{"compound": "rock-salt cadmium oxide", "measured": "zone-centre LO phonon 65.5 meV, or 528 cm⁻¹", "method": "r²SCANh", "highest Γ-point phonon frequency including LO-TO splitting [cm-1]": 475, "ω_LO(Γ) [cm-1]": 475}